Task: estimate the rev-vdW-DF2 result for the band of the antisymmetric C-H stretch of CH2 bonded to C and N (the lower in wavenumber of 2 such; one mode per cell) at the reacting site after the step O-H* + Hf(NEtMe)4 → O-Hf(NEtMe)3* + HNEtMe on α-cristobalite SiO₂(101) surface with 4.9 single silanol groups per nm² (cell area 1.6 nm²) (remark: the product may have lower forms).
Answer: avg. bond length (stretching bonds) 1.112 Å

Task: estimate the RPBE//r2SCAN+rVV10 result for the reaction AsH2C(CH3)3(g) → AsHC(CH3)3* + H* (dissociative adsorption) at two neighbouring atoms of a step's edge (bare Si and bare Si) on otherwise H-terminated Si(001)-(2×1) with nonrebonded SB steps (4.73 nm² surface cell) (remark: not checked against measurements).
Answer: energy of adsorption before reaction, with negative values for bound states -0.12 eV and energy of reaction, from isolated reactants to product -1.44 eV

Q: What does r2SCAN+rVV10 give for one He atom in hydrogenated amorphous silicon carbonitride (SiCN:H) with 21% H (modelled as Si46N32C26H28) (at one cell's bottleneck, in a ring of 9 Si, 5 C and 4 N atoms, centred 1.21 Å from the nearest atom of the undisturbed glass, closest contact He to H 1.74 Å) (remark: not checked against measurements; the glass is a bond-switching model; bonds of the glass change)?
A: The activation energy for permeation, from the gas phase to the top of the easiest path through the glass is 1.15 eV, the activation energy for diffusion, from the most stable site to the top of the easiest path through the glass is 1.16 eV and the permeation-barrier zero-point correction ΔE_ZPE is 0.06 eV.

Q: What does BEEF-vdW on rescaled rev-vdW-DF2 geometries give for S in place of one Rh atom in the top plane of the stepped Rh(211) surface (remark: the same calculation in rev-vdW-DF2 missed its lab check on pure metals; reference state: run without spin, though it may be magnetic)?
A: The segregation energy E_seg with respect to the same type of site at a depth of 4.5 Å (negative if this site is favoured) is -2.79 eV.

Task: estimate the HSE06 on r2SCAN geometries result for GaP (F-43m) (in tension along [111], other stresses relaxed) (remark: on a coarse k-mesh that may miss the band edges).
Answer: bandgap at the r2SCAN peak stress 0.93 eV

Task: estimate the DFT-LDA result for Sc-doped wurtzite AlN with Sc on 27.1% of cation sites (zero stress, single Al₃₅Sc₁₃N₄₈ SQS, monodomain state).
Answer: e33 2.50 C m⁻², e31 -0.78 C m⁻², e15 -0.29 C m⁻² and substrate-clamped piezoelectric coefficient (e31,f) -2.33 C m⁻²

Task: estimate the r2SCAN+rVV10 result for sphalerite-structure GaN:(Ca,Nb) with 4.17 at.% Ca and 2.08 at.% Nb relative to all cations (zero pressure, one Ga₄₅Ca₂NbN₄₈ SQS).
Answer: volume per cation 23.20 Å³

Q: What does LAK on r2SCAN geometries give for an In atom (bonded to 6 O; 2.90 Å from the defect) at interstitial H (charge -1; as H on metal; nearest metals In at 1.8 Å, In at 2.0 Å, In at 2.9 Å, In at 2.9 Å and In at 3.0 Å) in amorphous In-Zn mixed oxide with a molar In-to-Zn ratio of 1:1 (remark: such values missed their lab check, which had only other elements; a learned potential made the glass; usually not the lowest form at this charge)?
A: The QCC C_Q for In-115 is 115 MHz.

Task: estimate the HSE06 (relaxed in HSE06) result for N_O in amorphous In-Zn oxide (In:Zn = 5:1) (site: O, original bonds: O–In 2.09 Å, O–In 2.14 Å, O–In 2.19 Å) (remark: a learned potential made the glass; not checked against measurements, and a related check on crystals missed; one site in one model).
Answer: transition level ε(0/1−) measured down from the CBM 0.05 eV and transition level ε(0/1−) measured from the VBM 1.90 eV

Q: What does r²SCAN give for cubic CdTe (F-43m, no. 216)?
A: The a-axis length is 6.554 Å.
In the lab, CdTe (F-43m) shows a = 6.481 Å (cubic).

Q: What does transition-state theory on ωB97M-V//r2SCAN+rVV10 give for the reaction O-H* + GaEt3 → O-GaEt2* + C2H6 (first ligand exchange) on hydroxylated α-Al2O3(0001), with 15.3 bridging OH per nm² (1.37 nm² cell) (remark: r2SCAN+rVV10 missed its lab check on barriers; a higher saddle may lie on the way; a lower path may exist)?
A: The log10(k/s⁻¹) from the adsorbed state at 100 °C is -4.4, the log10(k/s⁻¹) from the adsorbed state at 200 °C is -0.6, the log10(k/s⁻¹) from the adsorbed state at 300 °C is 1.8 and the log10(k/s⁻¹) from the adsorbed state at 400 °C is 3.6.

Q: What does r2SCAN ΔSCF give for the O atom (of those within 4 Å) whose 1s level changes most at an O vacancy (charge +2) in amorphous In-Ga mixed oxide with a molar In-to-Ga ratio of 1:1 (remark: not checked against measurements; a learned potential made the glass; some sites include a lasting rearrangement of the glass)?
A: The 1-standard-deviation spread of the O 1s XPS chemical shift over 16 sites is 0.57 eV.

Q: What does RPBE//rev-vdW-DF2 give for the reaction cyclo[C(CH2CH3)(O)CHCHCHCHCH]* → PhEt* + O* on Mo(321) (PhEt: ethylbenzene)?
A: The transition-state energy relative to the adsorbed reactant is 0.53 eV.

Task: estimate the HSE06 (partly with r2SCAN force constants) + T-matrix and Boltzmann transport result for Sn on Si's site in zinc-blende GeSi (F-43m) (ordered model, neutral) (remark: the same calculation in r2SCAN missed its lab check; the real, disordered material conducts heat much less well).
Answer: concentration of defects at which the phonon thermal conductivity at 300 K falls by 10% 2.3e+18 per cm³ and concentration of defects at which the phonon thermal conductivity at 300 K falls by 50% 5.7e+19 per cm³

Task: estimate the transition-state theory on r2SCAN+rVV10 result for the reaction SiHCl3(g) → SiHCl2* + Cl* (dissociative adsorption) at the two atoms of one dimer (bare Si and bare Si) on H-covered silicon (001) surface with 2×1 periodicity, apart from the reaction site, containing one Sn atom in the nearest like top-layer site not bonded to the reaction site (2.36 nm² surface cell) (remark: this method missed its lab check on barriers).
Answer: log10(k/s⁻¹) from the adsorbed state at 800 °C 11.0 and log10(k/s⁻¹) from the adsorbed state at 1000 °C 11.1

Q: What does transition-state theory on optB88-vdW//r2SCAN+rVV10 give for the reaction HBpin → B(pin)* + H* (HBpin = pinacolborane) on pristine W(110) (1.13 nm² periodic slab, gas held at 10 Pa) (remark: r2SCAN+rVV10 missed its lab check on sticking probabilities)?
A: The Arrhenius activation energy of the surface reaction starting from the adsorbed state at 250 °C is 0.06 eV, the common logarithm of the forward reaction rate coefficient (per second, from the adsorbed state) at 250 °C is 12.8, the log10 of the reverse rate constant in s⁻¹ at 250 °C is 10.3 and the log10 of the probability of reaction per gas-surface collision at 250 °C is 0.0.

Task: estimate the PBEsol ΔSCF on HSE06 geometries result for an N atom (bonded to 1 H at 1.01 Å and 2 Si at 1.69 to 1.71 Å; 0.3 Å into the amorphous SiO2 from the interface) in a stack of nitrided SiO2 on Si0.75Ge0.25(110) strained to Si (remark: atoms' shifts narrowly missed their lab check; one small model of the interface).
Answer: N 1s BE referenced to the Si₀.₇₅Ge₀.₂₅ VBM (calibrated to a single experimental peak) 397.54 eV

Task: estimate the r2SCAN+rVV10 result for monoclinic P21/c HfO₂ with 6.25% cation-site In doping and 1.56% of O sites vacant for charge compensation (-2% biaxial strain relative to the polar phase's (001) plane, lowest-energy orientation for this phase, one Hf₃₀In₂O₆₃ SQS cell) (remark: not checked against measurements).
Answer: min(apc, bpc, cpc) 4.928 Å, middle pseudocubic lattice parameter 5.127 Å and maximum pseudocubic lattice parameter 5.346 Å

Task: estimate the rev-vdW-DF2 on r2SCAN+rVV10 geometries result for one Kr atom in a-SiN:H ([H] = 20 at.%, cell composition Si₄₄N₆₂H₂₆) (remark: not checked against measurements; the glass is a bond-switching model).
Answer: activation energy for permeation, from the gas phase to the top of the easiest path through the glass (median of 5 cells) 4.06 eV and median migration energy Em of 5 model cells (deepest site to the peak of the lowest-barrier path across the glass) 3.23 eV

Q: What does r²SCAN give for an O atom (bonded to 1 In, 1 Ga and 2 Zn; 2.92 Å from the defect) at an O vacancy (charge +2; the missing O was bonded to 1 In, 1 Ga and 2 Zn; nearest metals Zn at 2.1 Å, Zn at 2.2 Å, Ga at 2.2 Å, In at 2.3 Å and Ga at 2.9 Å) in InGaZnO₄ (amorphous, quench rate = 3 K/ps) (remark: not checked against measurements; a learned potential made the glass; without the cell's charged background, about 0.2 eV higher per unit of positive charge; with the core hole its sign may differ)?
A: The initial-state O 1s core-level shift (CLS) from the mean O binding energy in the defect-free film is -0.04 eV and the initial-state ΔBE(O 1s) vs. the same atom without the defect is 0.03 eV.

Q: What does GGA-PBEsol give for off-center S on Al's site in cubic Al (Fm-3m, no. 225) (remark: not checked against measurements)?
A: The defect formation energy relative to the lowest-energy S site is 0.00 eV.

Task: estimate the LAK result for the O vacancy in Mo(110)/a-SiO₂/Mo(110) with Δn_O = +1.8 nm⁻² (7.7 angstrom from the electrode's outer atomic plane at interface no. 2, inside non-crystalline SiO₂, bonding partners 2 Si, 8.9×10¹³ per square centimetre) (remark: one site in one model).
Answer: formal charge state of the defect at the electrode's EF 0.00 e and change in the electrode's Bader electron count caused by the defect -0.03

Task: estimate the RPBE//rev-vdW-DF2 result for CH₃Cl(ads) → CH₃(ads) + Cl(ads) on the Ni(111) surface.
Answer: apparent activation barrier, referenced to the gas-phase reactant 0.78 eV

Q: What does r²SCAN give for O vacancy with 2 added H atoms near the amorphous Al₂O₃/amorphous InGaZnO₄ interface (a-InGaZnO₄ side of interface 2, d = 6.6 Å) (remark: one site in one model; one charge is only metastable; the glass itself may hold the carrier; the passivant doesn't stay bonded at the defect; a nearby site is lower; a lower state of another sort isn't counted; includes a wider rearrangement of the stack; an unsure charge correction; the same calculation in HSE06 missed its lab check)?
A: The (+4/+2) charge transition level above the VBM of amorphous InGaZnO₄ is 1.68 eV.